First-principles data

Calculations on a short-circuited RhAl(110)/wurtzite AlN(0001)/RhAl(110) capacitor (8 cation planes thick, CsCl-type RhAl strained to fit the film, abrupt single-domain model, polarized from bottom to top, with one N moved from the film's outermost layer into the electrode at the top interface, one per 83 Å², neutral cell, planes counted from the interface that the polarization points away from) with r2SCAN+rVV10 (remark: not checked against measurements; the electrode is strained by up to 6.4%) yield an average Bader charge of the cations in cation plane 7 of 2.34 e and an average Bader charge of the cations in cation plane 8 of 2.13 e.

Calculations on a short-circuited Pt(111)/wurtzite AlN(0001)/Pt(111) capacitor (8 cation planes thick, fcc Pt strained to fit the film, abrupt single-domain model, with 1 N added for each outermost cation at its top interface, polarized away from the top interface, planes counted from the interface that the polarization points away from) with r2SCAN+rVV10 (remark: not checked against measurements; an electrode reconstructed) yield an average Bader charge of the cations in cation plane 7 of 2.40 e and an average Bader charge of the cations in cation plane 8 of 2.35 e.

Calculations on a shorted capacitor of tetragonal (P4mm) PbTiO3 (001) on SrO-ended SrRuO3(001) and under Ag(001) (17 cation planes thick, ending in TiO2, cubic perovskite SrRuO3 and fcc Ag strained to fit the film, abrupt single-domain model, polarized away from the top interface, reached by spontaneous reversal from the opposite polarity, planes counted from the interface that the polarization points away from) with r2SCAN+rVV10 (remark: not checked against measurements; the top electrode is strained by up to 5.0%) yield an average Bader charge of the cations in cation plane 7 of 2.31 e, an average Bader charge of the cations in cation plane 8 of 1.43 e, an average Bader charge of the cations in cation plane 9 of 2.31 e, an average Bader charge of the cations in cation plane 10 of 1.43 e, an average Bader charge of the cations in cation plane 11 of 2.31 e and an average Bader charge of the cations in cation plane 12 of 1.43 e.

Calculations on a shorted capacitor of polar (Pca21) HfO2 (001) between W(110) electrodes (8 cation planes thick, bcc W strained to fit the film, abrupt single-domain model, polarization counted from cubic fluorite, with 1/2 O removed for each outermost cation at its top interface, polarized toward the top interface, planes counted from the interface that the polarization points away from) with r2SCAN+rVV10 (remark: not checked against measurements) yield an average Bader charge of the cations in cation plane 7 of 2.64 e and an average Bader charge of the cations in cation plane 8 of 2.08 e.